crystal  symmetry  theory  result
GaAlO3  Cm  PBE  avg. distance from Al to its 4 NNs 1.862 Å
Al3In3P5As  P1  PBE  avg. distance from Al to its 4 NNs 2.416 Å
Ca2Al7GaO14  P1  PBE  avg. distance from Al to its 4 NNs 1.782 Å
In2AlGaO6  Cm  PBE  avg. distance from Al to its 4 NNs 1.816 Å; avg. distance from Ga to its 4 NNs 1.868 Å